When La4S4TeSe (#12) is calculated with HSE, the volume is 34.6 Å^3/atom.
We ran GGA-PBEsol on ordered ScIn0.5Al0.5 (#123) and found that its DOS near EF (about ±0.4 eV) is 0.830 states/eV per atom and its ω_max(Γ) of the simulation cell is 288.1 1/cm.